{"formula": "Fe2RhAu", "case": "(100) film, ~8 Å thick ({110} of the parent tetragonal lattice), outermost Au replaced by Ag", "xc": "PBEsol+DMFT", "largest lasting moment of a d shell in the paramagnet [μB]": 2.788, "largest instantaneous moment of a d shell [μB]": 2.925}
{"formula": "In2AuCoSb2(11-20) surface", "sg": "R-3m", "case": "6.7-Å-thick slab", "xc": "PBEsol+DMFT", "largest lasting moment of a d shell in the paramagnet [μB]": 0.346, "largest instantaneous moment of a d shell [μB]": 1.415, "mass enhancement of the quasiparticles": 1.334}
{"formula": "Cr4ZnC2P", "sg": "P-6m2", "xc": "PBEsol+DMFT", "largest lasting moment of a d shell in the paramagnet [μB]": 0.360, "largest instantaneous moment of a d shell [μB]": 1.948, "mass enhancement of the quasiparticles": 1.356}
{"formula": "pyrite-type lead(IV) oxide", "sg": "Pa-3", "case": "lead-site nickel (NiPb), substitution level 1/8", "xc": "PBEsol+DMFT", "largest lasting moment of a d shell in the paramagnet [μB]": 0.038, "largest instantaneous moment of a d shell [μB]": 1.210}